r²SCAN predicts that Ge3Si2C (P3m1) (+1.5% uniaxial strain along [0001]) has a calculated bandgap of 0.00 eV.